DFT results

- second intermediate in the aqueous cleavage of the Si-O bond of Si(OSiH3)2(NH2)-OSiH3 (a cluster model of silicon oxynitride) by acid hydrolysis with H3O⁺, 3 further explicit waters, etchant at 1 mol/L, associative path; at this point: adduct: ωB97M-V/SMD//B3LYP-D4 bond order (Wiberg) of the Si–O linkage to the departing fragment 0.55, IAO charge on the central Si atom 1.86 e, IAO atomic charge on the departing O atom -1.00 e
- ordered Hf0.5Zr0.5O2 (Pc, monoclinic), H_i center, polar orthorhombic phase, Hf and Zr in alternate (001) planes, charge 0, spin 1/2, about C1 symmetry, nucleus: Zr with 7 O at 2.05 to 2.25 Å, 3.53 Å from the atom with the most spin: HSE06 (remark: hardly checked against measurements for such a metal; this charge is never the stable one; the orbital term is left out, and may be large; the isotropic part lacks core polarization) ⁹¹Zr dipolar hyperfine term T (A∥ = a_iso + 2T) 1.00 MHz
- reaction Mo(acac)3(g) + 15/2 CH3CH(CH3)OH(g) → Mo(s) + 15/2 CH3C(CH3)O(g) + 2 CH3CHO(g) + 4 CO(g) + 7 CH4(g), acac: acetylacetonate: rev-vdW-DF2 (remark: this method missed its lab check, putting depositions too far uphill) reaction energy from total electronic energies 6.06 eV, reaction free energy at 200 °C with each gas at 1 bar -4.64 eV, reaction free energy at 300 °C with each gas at 1 bar -6.59 eV, reaction free energy at 400 °C with each gas at 1 bar -8.52 eV
- beta-Si3N4, Al_Si–H_i center, charge 0, atom: Al with 4 N at 1.80 to 1.92 Å, part of the defect: r2SCAN ΔSCF (remark: such values missed their lab check, which had only other elements) ΔE_B(Al 2p) relative to Al_Si (q = -1) 0.93 eV, initial-state Al 2p binding-energy shift with respect to the Al_Si defect with charge -1 0.93 eV, final-state screening term in ΔE_B(Al 2p) relative to Al_Si(q = -1) 0.00 eV
- gas-phase dissociation IrCp(CO)(PF3) → IrCp(PF3) + CO: ωB97M-V//ωB97X-D3(BJ) (remark: not checked against measurements; a ground state's spin is unsure) bond dissociation energy at 0 K 2.91 eV
- monoclinic HfO2 (P21/c), Hg on Hf's site, net spin 0 μB at charge +2 and 1 μB at charge +1: HSE06 (remark: such values missed their lab check) PL FWHM (0 K, electron capture, initial charge +2) 0.52 eV
- GeH2Br⁺ + Br + 2e⁻ channel in electron ionization of gaseous GeH2Br2: r2SCAN-D4//ωB97X-D3(BJ) (remark: not checked against measurements) thermodynamic threshold energy at 0 K 11.39 eV
- polar orthorhombic ZrO2(111) thin film (space group Pca2_1) with molybdenum (111) top and bottom electrodes shorted together, 6 cation planes thick, bcc Mo strained to fit the film, abrupt single-domain model, polarization counted from cubic fluorite, planes counted from the interface that the polarization points away from: r2SCAN+rVV10 (remark: not checked against measurements; the electrode is strained by up to 6.8%) out-of-plane polar cation–anion displacement in cation layer 1 0.19 Å, out-of-plane polar cation–anion displacement in cation layer 2 0.20 Å, out-of-plane polar cation–anion displacement in cation layer 3 0.19 Å, out-of-plane polar cation–anion displacement in cation layer 4 0.19 Å, out-of-plane polar cation–anion displacement in cation layer 5 0.20 Å, out-of-plane polar cation–anion displacement in cation layer 6 0.26 Å
- isolated neutral Cs–Au atom pair, lowest electronic state found, classical scattering by the repulsive part of the potential, by centre-of-mass energy: scalar-relativistic LDA (remark: not checked against measurements) σ_m at 100 eV 5.82 Å², σ_m at 300 eV 3.89 Å², σ_m at 1000 eV 2.29 Å², σ_m at 3000 eV 1.29 Å²
- Al vacancy on Al/Lu-terminated C15 Al2Lu(110), ideal cut, lowest-energy termination: PBEsol + transition-state theory with r2SCAN vibrations (remark: the same calculation in r2SCAN missed its lab check on pure metals' adatoms; its lowest form is Al vacancy plus Al on Lu's site plus Lu on Al's site; a lower path may exist; this ideal face wouldn't be stable in equilibrium) base-10 logarithm of the defect diffusion coefficient (cm²/s) across [-110] at 300 °C -20.0, log₁₀ δD (surface mass transport, cm³/s, 100 °C, across [-110], stoichiometric) -47.9, log₁₀ δD (surface mass transport, cm³/s, 300 °C, across [-110], stoichiometric) -33.8, log₁₀ δD (surface mass transport, cm³/s, 400 °C, across [-110], stoichiometric) -30.0
- fluorine interstitial in a-Ga2O3, at a site where it rests at charge -1 as a fluoride ion, with F bonded to Ga at 1.94 Å, Ga at 2.13 Å, Fermi level at the conduction band minimum, against ½F2: DD-PBE0 (remark: a learned potential made the glass; not checked against measurements; one site in one model) formation energy in charge state -1 -4.17 eV
- Gd-substituted GaN in the layered hexagonal phase, kept flat, with Gd at 16.7% cation-site occupancy, clamped to the wurtzite phase's (0001) plane at -3% biaxial strain, one quasi-random Ga40Gd8N48 cell: r2SCAN+rVV10 (remark: not checked against measurements) lattice parameter a 3.191 Å, c lattice parameter 5.972 Å
- gas-phase NH2⁺ formation via e⁻ + MoF3(NH2) → MoF3 + NH2⁺ + 2e⁻: r2SCAN-D4//ωB97X-D3(BJ) (remark: not checked against measurements) thermodynamic threshold energy at 0 K 14.02 eV
- Lu3Pd4 (R-3), r2SCAN structure: r2SCAN + Boltzmann transport with a constant mean free path (remark: not checked against measurements) transverse orbital magnetoresistance ratio averaged over three axes for field times mean free path of 100 T nm 2.6 %, transverse orbital magnetoresistance ratio averaged over three axes for field times mean free path of 1000 T nm 56 %, orbital LMR at B × MFP = 100 T nm (mean of three axes) 1.3 %, orbital LMR at B × MFP = 1000 T nm (mean of three axes) 26 %
- C54 TiSi2(001) / 4 atomic planes of rock-salt TiN(001) / C54 TiSi2(001) junction, listed from the bottom up, matched at 5:12:5 surface cells, strained by up to 3.9%, each crystal's close-packed rows turned from the last one's by 15° then 15°, with a the shortest axis and c the longest: r2SCAN (remark: an idealized interface) net Bader charge of the lower TiSi2 layer normalised by area -1.1 e/nm², areal Bader charge density of the TiN 2.2 e/nm², Q_Bader/A of the upper TiSi2 -1.1 e/nm²
- amorphous 3:1:1 indium-gallium-zinc oxide, O atom (neighbours In at 2.01 Å (which has 5 O), In at 2.08 Å (6 O), In at 2.16 Å (5 O); 2.69 Å from the defect) at an O vacancy (charge +2; the missing O was bonded to 2 In and 2 Zn; nearest metals Zn at 2.2 Å, In at 2.4 Å, In at 2.5 Å, Zn at 2.7 Å and Ga at 3.4 Å), 1 eV broadening, energy scale calibrated to ZnO's measured peak: LAK with a full core hole on r2SCAN geometries (remark: such values missed their lab check; a learned potential made the glass) oxygen K-edge XAS onset (0.25 Mb cross-section threshold) 531.18 eV, intensity-weighted mean energy of the O K-edge absorption (528–548 eV) 538.36 eV, E_peak (O K-edge XAS, peak 1 of 4) 532.8 eV, energy of the 2nd of 4 peaks in the O K-edge XANES 537.3 eV, energy of the 3rd of 4 peaks in the O K-edge XAS spectrum 540.5 eV, oxygen K-edge absorption peak energy (4th of 4 peaks) 545.9 eV
- bare, unpassivated (001) surface of the C54 polymorph of TiSi2, W atom (bonded to 6 F, and to 2 Si and Ti of the surface) of intact adsorbed WF6, coverage 0.64 per nm²: r2SCAN ΔSCF on r2SCAN+rVV10 geometries (remark: its lab check passed, but had no case like this; the thin slab distorts; the surface is metastable, as it has a lower form; its calibration, in a metal, may not carry over; at best metastable, as a reacted form is lower; less sure for a transition metal in a compound) binding energy E_b of the tungsten 4f7/2 level with respect to the Fermi energy after calibration to one experimental line 33.27 eV
- ZrO2 (Pca21, orthorhombic), Rh_Zr center: r2SCAN (remark: the spin is unsure) N_unpaired (q = -3) 0.0, Rh local moment for q = +3 (PAW sphere) 0.70 μB, Rh local moment for q = +2 (PAW sphere) 1.38 μB, Rh local moment for q = +1 (PAW sphere) 1.10 μB, Rh local moment for q = 0 (PAW sphere) 0.67 μB, Rh local moment for q = -2 (PAW sphere) 0.84 μB
- Cu (Fm-3m, cubic), Al solute atom at the (100) surface, unreconstructed, with the step along [011], on the vicinal (9 -1 1) surface with terraces 11.4 Å wide, one Al per 7.6 Å of step, with Al as an adatom on the terrace: PBEsol Δz above the unrelaxed top layer of the terrace 1.62 Å, minimum Al-Cu distance 2.43 Å
- amorphous 10:1:1 indium-gallium-zinc oxide, In atom (with a share of the trapped electrons; neighbours O at 2.17, 2.19, 2.20 and 2.39 Å; nearest metal In at 2.97 Å; 1.95 Å from the defect) at an O vacancy holding one H (charge -1; as H on metal; the missing O was bonded to 3 In and 1 Zn; nearest metals In at 1.7 Å, In at 2.0 Å, In at 2.3 Å, In at 3.5 Å and In at 3.9 Å): r2SCAN (remark: not checked against measurements; a learned potential made the glass; it may ionize in a larger cell; metals trap two of the electrons, and in HSE06 such forms are almost never as stable as charge +1; without the cell's charged background, about 0.2 eV higher per unit of positive charge; with the core hole its sign may differ) In 1s BE shift (initial state only) vs. mean In BE of the defect-free film 0.20 eV, initial-state ΔBE(In 1s) vs. the same atom without the defect 0.09 eV
- MoSi2(10-11) surface reaction CH3CH* → CH2CH* + H* (hexagonal crystal structure, Si-terminated slab): harmonic transition-state theory on r2SCAN+rVV10//rev-vdW-DF2 (remark: the same calculation in rev-vdW-DF2 missed its lab check on barriers) 200 °C forward rate constant, log10(k/s⁻¹) 4.6, 300 °C forward rate constant, log10(k/s⁻¹) 6.0, 400 °C forward rate constant, log10(k/s⁻¹) 7.0, log₁₀(k_−1/s⁻¹), reverse step, per site with θ = 1 for each reacting adsorbate, T = 300 °C 5.8
- MoO2Cl2 on a Si(100)-(2×1) slab whose dimer atoms each carry one H, coverage 0.85 per nm², reacted: split into MoOHCl2 (with H from the surface, on Si) and O (on Si), 1 Mo-O bond opened: rev-vdW-DF2//r2SCAN+rVV10 (remark: not checked against measurements; other products may be lower) ΔE_ads, reactive, from the gas phase (exothermic < 0) -1.17 eV
- Al3Zr (I4/mmm), W on Al's site, the 4d Al site, D023 structure: r2SCAN (remark: not checked against measurements) ΔE_f relative to the most stable W site (Al-rich limit set by E_f = 0 for a native defect) 2.68 eV, ΔE_f relative to the most stable W site (Zr-rich limit set by E_f = 0 for a native defect) 0.10 eV, formation energy above that of the most favorable W site, for chemical potentials at the middle of their allowed range 0.81 eV
- free-OH-terminated a-SiO2 with 4.1 HCl/nm² adsorbed (rearranged structure), 1.45 nm² cell: r2SCAN+rVV10 (remark: a rebuilt layer, which a real surface needn't reach; from a provisional projection; one patch of a glass that a learned potential made) average O-Si back-bond ICOHP before surface modification (bonds that stay intact, surface O that receives 1 added H) -8.92 eV, post-modification mean ICOHP of surviving back bonds to Si at surface O bonded to 1 added H -9.21 eV